With r²SCAN+rVV10, we obtain for the reaction Ga-O + CH3OH → Ga-OCH3 + H-O of one molecule with one Ga-O bond in amorphous phase of InGaZnO4 (at one 1.85 Å bond picked as typical, with the attacked Ga bonded to 4 O, and the leaving O to 1 Ga, 1 Zn and 1 In at angles of 112° and 119° to the bond, before the molecule comes) (remark: a learned potential made the glass) a Bader atomic charge Q of the attacked gallium centre of 1.86 e and a Bader charge on the leaving O atom of -1.30 e.
With r²SCAN, we obtain for an O atom (of a hydroxyl; neighbours In at 2.14 Å (which has 6 O), In at 2.21 Å (5 O); H at 0.985 Å; 0.99 Å from the defect) at interstitial H (charge -1; as a hydroxyl; nearest metals In at 2.6 Å, In at 2.7 Å, In at 2.7 Å, In at 3.0 Å and In at 3.1 Å) in amorphous InGaZnO_x (In/Ga/Zn molar ratio 4/1/1) (remark: not checked against measurements; a learned potential made the glass; it may ionize in a larger cell; metals trap two of the electrons, and in HSE06 such forms are almost never as stable as charge +1; without the cell's charged background, about 0.2 eV higher per unit of positive charge; with the core hole its sign may differ) an initial-state O 1s core-level shift (CLS) from the mean O binding energy in the defect-free film of 0.37 eV and an O 1s binding energy shift in the initial-state approximation, relative to the same atom without the defect of 0.29 eV.